Computed values

We ran r2SCAN+rVV10 on Ge on the Te site (Ge_Te) in cubic CdTe (remark: this charge state isn't settled) and found that its Bader charge of the Ge atom (defect charge 0) is -0.29 e. When Ge on the Al site (Ge_Al) in ordered Ga0.75Al0.25P [P-43m] (ordered alloy) is calculated with DFT-r2SCAN, the Bader charge of the Ge atom (defect charge +1) is 0.78 e. When a neutral Ge atom on In's site in clean InN(10-10) (1.61 nm² cell) is calculated with r2SCAN+rVV10, the Bader charge of the Ge atom (in the top atomic layer) is 1.79 e, the Bader charge of the Ge atom (in the second atomic layer) is 2.05 e, the Bader charge of the Ge atom (in the third atomic layer) is 2.00 e, the Bader charge of the Ge atom (in the fourth atomic layer) is 2.02 e and the Bader charge of the Ge atom (in the sixth atomic layer) is 2.02 e.